TaRh, (001) thin film, thickness ≈ 11 Å, indexed as {0001} in the underlying hexagonal cell, Cu substituted for the outermost Rh
functional: HSE06
calculated electronic band gap: 0.00 eV

Ca2HgBr6 (space group C2/m), atomically thin sheet, 1 layer thick
functional: HSE12s+SOC
electron affinity χ: 4.43 eV

InGa2Sb3 (space group C2221)
functional: PBEsol+D3(BJ)
density of states N(E) averaged over approximately E_F ± 0.4 eV: 0.437 states/eV per atom

Zr5Te6 (space group P-3m1), Pb substituting for Zr (site 4 of 4), 1 in 15
functional: PET-MAD-S 1.6 (machine-learned potential)
substitutional energy: 2.35 eV

PdW15 (space group R-3m), dopants close together
functional: HSE06
density of states N(E) averaged over approximately E_F ± 0.4 eV: 0.385 states/eV per atom

CsLiCdTe2 (space group I-4m2)
functional: r2SCAN
formation energy per atom: -1.08 eV per atom

Sc3InC (space group R-3m), B_C, sublattice concentration 1/7
functional: r2SCAN
density of states N(E) averaged over approximately E_F ± 0.4 eV: 0.414 states/eV per atom

ZrV2Te6 (space group C2/m)
functional: r2SCAN
remark: doubtful: it includes the strain energy of another functional's geometry
formation energy per atom: -0.62 eV per atom